Simulation summary

Crystal  Space group  System  Functional  Remark  Result  measured
diamond cubic silicon  Fd3̄m  nearest-neighbor S_Si–Sn_Si pair, charge +2, atom: Sn with 3 Si at 2.53 Å and 1 S at 2.69 Å, part of the defect  HSE06 ΔSCF on r2SCAN geometries  such values missed their lab check, which had only other elements; one k-point can split like atoms by about 0.3 eV  core-level Sn 3d binding-energy shift (relative to Sn on Si's site at charge 0) 1.44 eV  -
amorphous Al2O3 on amorphous InGaZnO4  -  O atom (bonded to 3 Al at 1.78 to 1.82 Å; 2.9 Å from the defect's centre; 1.5 Å into the amorphous Al2O3 from the interface) at an O vacancy with added N (charge 0; spin moment 1 μB; 0.6 Å into the amorphous InGaZnO4 from the interface) in a stack  PBEsol ΔSCF on HSE06 geometries  atoms' shifts narrowly missed their lab check; one small model of the interface  initial-state part of the O 1s shift (relative to the same atom without the defect) -0.06 eV; final-state (screening) part of the O 1s shift (relative to the same atom without the defect) -0.05 eV  -
transition state for the gas-phase abstraction reaction Zn(CH₃)₂ + OH → Zn(CH₂)(CH₃) + H₂O  -  on the doublet surface  ωB97X-D3(BJ)  -  magnitude of the imaginary frequency 1425 cm-1; Zn-O distance (additional bond between the two reactants) 2.01 Å; Zn-O Mayer bond order (additional bond between the two reactants) 0.45; total Hirshfeld charge on the first reactant's atoms 0.21 e; net spin population on the first reactant's atoms 0.95  -
δ-Pd₂Al₃  P3̄m1  -  RPBE  -  lattice constant a 4.2769 Å; lattice constant c 5.238 Å  a = 4.216, c = 5.166 Å (hexagonal, X-ray diffraction)
pseudomorphic Ta overlayer on clean TaC(100)  -  -  r2SCAN+rVV10  -  biaxial misfit strain (positive if stretched) (against its own bcc (100)) -4.4 %  -
fluorinated β-Ga2O3(010), with 11.6 F per nm²  -  reaction Ga(CH3COO)* + F* + CH3COOH(g) → Ga(CH3COO)2* + HF(g) at a top Ga atom (originally bonded to 3 F and 2 O), 1.37 nm² cell  r2SCAN+rVV10  not checked against measurements; a state may be metastable; the surface is metastable, as it has a lower form  reaction energy of the ligand's uptake -0.69 eV  -
gaseous SiCpMe  -  name: (cyclopentadienyl)(methyl)silicon  ωB97M-V//ωB97X-D3(BJ)  -  Si 3p share of the orbital emptied by vertical ionization 43 %; Si 3s share of the orbital emptied by vertical ionization 32 %; C 2p share of the orbital emptied by vertical ionization 17 %; root-mean-square radius of the orbital emptied by vertical ionization 1.8 Å  -
the reaction HCN* → CN* + H* on Si-terminated Mo3Si(110)  -  -  RPBE//rev-vdW-DF2  -  activation barrier from the adsorbed reactant 0.78 eV; energy of the transition state relative to the gas-phase reactant 0.11 eV  -
bare Ru(0001) surface  -  Ga atom (bonded to 3 C, and to 3 Ru of the surface) of intact adsorbed GaEt3, at a coverage of 0.99/nm²  RPBE ΔSCF on r2SCAN+rVV10 geometries  its lab check passed, but had no case like this; its calibration, in a metal, may not carry over; at best metastable, as a reacted form is lower  core-level Ga 2p3/2 binding energy (from the Fermi level, calibrated to one measured line) 1115.97 eV  -
bulk Ge (Fd-3m) containing In_Ge defects at a site fraction of 0.463% (2.0×10²⁰ cm⁻³)  -  periodic charge-neutral doping, pristine r2SCAN lattice constants, SOC not included, using the L-valley conduction band edge  LAK on r2SCAN geometries  not checked against measurements  energy of the conduction valley at Γ relative to the band edge (undoped host) 0.032 eV; change on doping in the energy of the conduction valley at Γ relative to the band edge 0.001 eV; energy of the conduction valley at 0.81 of the way from Γ to X relative to the band edge (undoped host) 0.301 eV; change on doping in the energy of the conduction valley at 0.81 of the way from Γ to X relative to the band edge -0.006 eV  -
amorphous Al₂O₃ with a surface OH density of 7.2 nm⁻²  -  surface O atom (bonded to H and 2 Al; donating an H bond to O; 2.5 Å below the adsorbate-free surface's top heavy atom) beside intact adsorbed GaMe3, at a coverage of 0.90/nm²  r2SCAN+rVV10  one small patch, and a learned potential made the glass; the surface is metastable, as it has a lower form; a bond of the surface opens  bond length O-H 1.02 Å; shortest bond length O-Al 1.79 Å; longest bond length O-Al 1.80 Å; hydrogen-bond length from H to its acceptor (donated to O) 1.61 Å  -
unmodified ZrO₂(1̄11) in the monoclinic phase  -  ordered monolayer of the phosphonic acid C18H39O3P (R-PO(OH)2 → RPO3H* + H*, R = octadecyl, H* on a surface anion), packing density 4.51 molecules/nm², 2 per supercell  optB88-vdW on rev-vdW-DF2 geometries  this kind of calculation missed its lab check; such changes were mostly too negative; a proton has passed between the heads, so the equation gives their average form  change in work function on coating (the step in the vacuum level, with no band bending) -1.04 eV  -
CH₃CH₂CH₂C on Ni/Si-terminated NiSi(111)  -  -  rev-vdW-DF2  this method missed its lab check  formation energy (against CH4(g) and H2(g)) 2.65 eV  -
wet-etch step in which aqueous OH⁻ breaks the Si-O bond of the SiO₂ cluster model Si(OSiH₃)(OH)₂-OSiH₃  -  associative pathway, 3 additional explicit waters, etchant concentration 1 mol/L  LC-ωPBE-D3(BJ)/SMD//B3LYP-D4  this method missed its lab check; the change with temperature is unreliable  log10 of the Eyring rate per bond in s⁻¹ (80 °C, 1 mol/L of etchant) 3.8  -
bare InP(110) surface  -  reaction Mg (adatom) + In (top layer) → Mg (top layer) + In (adatom) (an adatom's exchange into the top layer), surface supercell of 1.47 nm²  transition-state theory on RPBE//r2SCAN+rVV10  not checked against measurements; its electronic state is in doubt  log10 of the rate constant of crossing the barrier in s⁻¹ (400 °C) 7.6; log10 of the rate constant of crossing the barrier in s⁻¹ (550 °C) 8.6; log10 of the rate constant of crossing the barrier in s⁻¹ (700 °C) 9.3  -
δ-AuSn  P6₃/mmc  -  TASK  not checked against measurements  product ρλ of resistivity and mean free path (constant mean free path, along a) 10.6 ×10⁻¹⁶ Ω m²; product ρλ of resistivity and mean free path (constant mean free path, along c) 12.3 ×10⁻¹⁶ Ω m²; product ρλ of resistivity and mean free path (constant mean free path, averaged over directions) 11.1 ×10⁻¹⁶ Ω m²  -